DFT results

Rh3NiTi8 [P4/mmm]
functional: r2SCAN
bulk modulus: 168 GPa

AlTb3 [Pm-3m]
functional: r2SCAN
reflectance (450 nm): 51 %
reflectance (550 nm): 62 %
reflectance (633 nm): 69 %
reflectance (650 nm): 69 %

Ho2NBr3 [C2/m]
functional: r²SCAN+rVV10
remark: 4f levels left out
calculated least direct gap: 2.52 eV

Ba3SrIr [Cc]
functional: r²SCAN+rVV10
elastic constant (C44): 8.4 GPa
elastic constant (C55): 8.3 GPa
elastic constant (C66): 4.2 GPa
elastic constant (C15): 2.1 GPa
elastic constant (C25): 0.7 GPa
elastic constant (C35): 2.6 GPa

HfTiMnFe [P4mm]
functional: r2SCAN
unscreened plasma energy of free electrons: 5.41 eV
least unscreened plasma energy over polarisations: 5.13 eV
lowest plasmon: 17.62 eV
sunlight absorbed by an opaque piece: 44 %
daylight through a 10 nm film: 30 %
width of hyperbolic range: 0.00 eV

MnKRb2H6 [Fm-3m]
functional: r²SCAN shifted to the HSE06 gap
direct absorption at 589 nm: 0.00 per μm
efficiency of an ideal solar cell 0.5 μm thick by direct absorption: 4.8 %

PbCu2Te2O6Cl2 [P21]
functional: r²SCAN+U
energy above hull: 0.0 meV/atom
density: 5.72 g/cm³
formation energy with spin-orbit coupling: -1.090 eV/atom

Y2PTe [R3m]
functional: r²SCAN+rVV10
daylight through a 10 nm film: 44 %
width of hyperbolic range: 0.60 eV
mean interband ε2 from 800 to 2500 nm: 1.6

Fe2(C2O4)(HPO4)2·4H2O [P21/c]
functional: r²SCAN+U+rVV10
gap slope with pressure: 14.2 meV/GPa
calculated gap slope with log volume: -0.56 eV
calculated least direct gap slope with log volume: -0.55 eV
log moment slope with log volume: 0.00
hydrostatic bulk modulus: 39.6 GPa

Ba2Ag3Sn [Fmmm]
functional: r2SCAN
field gradient Vzz (Sn): -9.77 ×10²¹ V/m²
field gradient's asymmetry (Sn): 0.48

C5H13NO [P21/c]
functional: r²SCAN + spin-orbit coupling
valence spin splitting: 0.00 meV
valence spin splitting coefficient α: 0.00 eV Å
conduction spin splitting: 0.00 meV
conduction spin splitting coefficient α: 0.00 eV Å

Ga2Zn15Ba2 [R-3m]
functional: r2SCAN
reflectance (450 nm): 75 %
reflectance (550 nm): 72 %
reflectance (633 nm): 73 %
reflectance (650 nm): 72 %

Ta2V2C3 [C2/m]
functional: r2SCAN
bulk modulus: 248 GPa

Zn5Rh2Sr [Immm]
functional: r2SCAN
calculated band gap: 0.00 eV

AgAl2O2(AsO4) [C2/c]
functional: r2SCAN
field gradient Vzz (Ag): 7.10 ×10²¹ V/m²
field gradient's asymmetry (Ag): 0.97
field gradient Vzz (Al): -1.91 ×10²¹ V/m²
field gradient's asymmetry (Al): 0.46
quadrupole coupling size (Al): 6.76 MHz
highest NQR line (Al): 1.95 MHz

Cu3Ca3Ge [C2/m]
functional: r2SCAN
mean Bader charge (Ca): 1.33 e
mean Bader charge (Cu): -0.99 e
mean Bader charge (Ge): -1.02 e

GeV4Se4S4 [F-43m]
functional: r2SCAN
electrons per atom (filled shells, Ge 4s): 1.3
band centre from the valence band top (filled shells, Ge 4s): -10.05 eV
electrons per atom (filled shells, Ge 4p): 2.2
electrons per atom (filled shells, V 3d): 3.8
band centre from the valence band top (filled shells, V 3d): -1.90 eV
electrons per atom (filled shells, Se 4p): 4.5

Ir2Rh [P-3m1]
functional: r2SCAN
permittivity at 633 nm (ε1): -28
permittivity at 633 nm (ε2): 38

In4Zn2Y3 [C2/m]
functional: r2SCAN
colour CIELAB (L*): 76
colour CIELAB (a*): -2
colour CIELAB (b*): -2
colour CIELAB (C*): 2

HfUSe4 [C2/m]
functional: r²SCAN+rVV10
sizes of spin moments (with spin-orbit coupling, U): 1.84 μB
net spin moment (with spin-orbit coupling): 1.90 μB per formula unit

Y3Pt4Ga4 [Immm]
functional: r2SCAN
calculated band gap with spin-orbit coupling: 0.00 eV

CrPtCuO6 [C2/c]
functional: r²SCAN+U
electrons per atom (filled shells, O 2p): 4.8
band centre from the Fermi level (filled shells, O 2p): -3.80 eV

Ni8Co3Fe [P-31m]
functional: r2SCAN
volume: 10.7 Å³ per atom

SrCu6Sn2 [P4/mmm]
functional: r2SCAN
resistivity times mean free path along worst axis: 17.8 ×10⁻¹⁶ Ω m²

PdCaBa [P21/m]
functional: r2SCAN
nearest neighbours (Ca–Pd): 2.97 Å
nearest neighbours (Ba–Pd): 3.09 Å

CeCs2P2S7 [C2]
functional: r²SCAN+rVV10
other spins edge below the valence band top: 1.09 eV
other spins edge above the conduction band bottom: 0.50 eV

W2Mn3Fe [P63/mmc]
functional: r2SCAN
mean Bader basin volume (W): 16.6 Å³
mean Bader basin volume (Mn): 11.0 Å³
mean Bader basin volume (Fe): 11.9 Å³

AuPd3Ca4 [P4/mmm]
functional: r2SCAN
colour CIELAB (L*): 85
colour CIELAB (a*): 3
colour CIELAB (b*): 11
colour CIELAB (C*): 11

BiIn2Ba [P4/mmm]
functional: r²SCAN+rVV10
mean Bader basin volume (Ba): 26.6 Å³
mean Bader basin volume (In): 30.9 Å³
mean Bader basin volume (Bi): 38.7 Å³

TiSc2Rb3Se6 [C2/m]
functional: r²SCAN+rVV10
electron density of states mass: 1.2 m_e
effective density of conduction states at 300 K: 3.3e+19 per cm³
distance to the next conduction band of its spin: 0.00 eV
distance to the conduction bottom of the other spin: 0.22 eV
hole mass: 3.9 m_e
hole density of states mass: 3.1 m_e

SrPtTeO6 [P312]
functional: r2SCAN
distance to the next valence band: 0.10 eV

HgLiSCl [R3m]
functional: r²SCAN + spin-orbit coupling
valence spin splitting: 21 meV
valence spin splitting coefficient α: 0.72 eV Å
conduction spin splitting: 5 meV
conduction spin splitting coefficient α: 0.51 eV Å